Crystal  Space group  Method  Remark  ω_max(Γ) [cm⁻¹]
monoclinic HfSi₂Ge₃  Cm, No. 8  PET-OMAD-S (machine-learned potential)  without LO-TO splitting  423
tetragonal KAlTi₂O₆  P4/mmm, No. 123  GGA-PBE  without LO-TO splitting  902
rhombohedral ScTaPd₂Si₂  R3m, No. 160  PET-OMat-S (machine-learned potential)  without LO-TO splitting  302
trigonal Na₂F  P3̄m1, No. 164  PET-OMat-S (machine-learned potential)  without LO-TO splitting  220